sphalerite-type CdTe, native tellurium interstitial, overall spin moment 1 μB when the defect charge is +1, 0 μB when it is 0 by HSE (remark: other motions may carry the capture; such barriers missed their lab check, and real ones can be far lower) → Marcus barrier height for electron trapping at the defect with charge +1 0.78 eV
diamond-cubic Ge (space group Fd-3m), B on Ge's site next to a vacancy of Ge, net spin 0 μB at charge -1 and 1 μB at charge -2 by HSE (remark: the spin is unsure; the pair isn't bound at some charges; depends on the cell's size; such barriers missed their lab check, and real ones can be far lower) → Marcus barrier height for electron trapping at the defect with charge -1 0.30 eV